Computed values

Calculations on a Si atom (in SiH2; bonded to 2 H, and to Cl and Si of the surface) of reacted SiH2 (turned into ClH2Si (with Cl from the slab, on Si)) on Si(100)-(2×1) with two Cl atoms per dimer, one at each end (coverage 0.85 per nm²) with r²SCAN+rVV10 (remark: other products may be lower) yield a silicon–hydrogen bond length of 1.48 Å, a d(Si–Cl_surf) of 2.05 Å, a Si–Si bond distance to the substrate surface of 2.37 Å and a Δz above the uppermost heavy atom of the adsorbate-free surface of 0.3 Å.